W2GeSi3 (P2/m) (+2.25% shear strain between [001] and [010]) was studied in PET-OMat-S (machine-learned potential), where its strain energy E<sub>s</sub> equals 2.522 meV atom⁻¹ and its shear component of the stress tensor equals 2.554 GPa.
Within SevenNet-l3i5 (machine-learned potential), AlNbHfC (P3m1) is found to have a polycrystalline transverse sound velocity of 2.900 km s⁻¹ and a Debye temperature Θ<sub>D</sub> from the average sound velocity of 384.6 K.
Within rev-vdW-DF2, Pb<sub>2</sub>Si<sub>6</sub>C<sub>5</sub>Ge<sub>3</sub> (P3m1) is found to have a crystallographic density D<sub>x</sub> of 5.610 g/cm3, a mean distance to the closest neighbouring atom of 2.112 Å, a length of lattice vector a of 3.206 Å, a c lattice constant of 28.62 Å and a mean first-shell distance at the Pb site of 2.316 Å.
Zr<sub>2</sub>PbBaO<sub>6</sub> (Amm2) (-1% isotropic strain within the (100) plane) was studied in GLLB-SC (remark: doubtful), where its directional harmonic mean hole mass ⟨1/m<sub>h</sub>*⟩⁻¹ equals 1.236 m0.
BN (boron nitride) (Fmm2) (+1.2% isotropic strain within the (010) plane) was studied in rev-vdW-DF2, where its lowest optical phonon frequency at Γ (imaginary shown as negative) equals 748.9 1/cm.
Within TPSS, Pd<sub>2</sub>BaPAs (P4/mmm) (+3% (001) biaxial strain, out-of-plane dimension fixed) (remark: doubtful) is found to have a DOS near E<sub>F</sub> (about ±0.2 eV) of 0.317 states/eV per atom.
ordered InAs<sub>0.5</sub>P<sub>0.5</sub> (P-4m2) was studied in HSEsol+SOC, where its theoretical bandgap energy equals 0.72 eV.
NiSiAs (F-43m) was studied in r2SCAN meta-GGA, where its atomic volume equals 15.0 A^3/atom.
BP (boron phosphide) (P-6m2) (initially P-6m2) was studied in DFT-LDA, where its enthalpy of formation equals 0.01 eV/atom. When BP (phase not stated) is measured, the formation enthalpy is -27.6 kcal/mol (298 K, crystalline, fluorine bomb calorimetry).
Within MACE-MPA-0 (machine-learned potential), orthorhombic MgSiN2 (Pna21) (+2% biaxial strain in the (010) plane, other dimensions held) is found to have a strain energy E<sub>s</sub> of 9.418 meV atom⁻¹ and an avg. in-plane stress (+ = tension) of 6.735 GPa.
Ca<sub>3</sub>SiTe (P-6m2) was studied in DFT (PBEsol), where its G<sub>Hill</sub> equals 16.16 GPa, its Young's modulus (Voigt–Reuss–Hill average) equals 42.34 GPa, its Hill-averaged Poisson ratio equals 0.310, its aggregate compressional wave velocity V<sub>P</sub> equals 4.321 km s⁻¹, its polycrystalline transverse sound velocity equals 2.268 km s⁻¹ and its Debye temperature Θ<sub>D</sub> from the average sound velocity equals 245.3 K.
GaAl2N2As (P3m1) was studied in DFT (PBE) (remark: doubtful), where its DOS near E<sub>F</sub> (about ±0.2 eV) equals 0.175 states/eV per atom.
ScLuSi<sub>2</sub>O<sub>7</sub> (C2) was studied in DFT (PBEsol), where its G<sub>Hill</sub> equals 68.07 GPa, its Young's modulus (Voigt–Reuss–Hill average) equals 178.4 GPa and its directional harmonic mean hole mass ⟨1/m<sub>h</sub>*⟩⁻¹ equals 2.529 m0.
ordered In<sub>0.5</sub>Ga<sub>0.5</sub>AlO<sub>3</sub> (Cm) (+0.5% uniaxial deformation along [001]) was studied in PET-OMat-S (machine-learned potential) (remark: doubtful: it relaxed to a cell whose proportions differ from the given one's by over 8%), where its atomic volume equals 11.0 A^3/atom.
Ru<sub>5</sub>Ti<sub>3</sub> (Im-3m) was studied in r2SCAN meta-GGA, where its total magnetic moment per atom equals 0.29 μ_B/atom.
PbHgLi<sub>2</sub> (P6<sub>3</sub>/mmc) was studied in DFT (PBE), where its atomic volume equals 24.2 A^3/atom.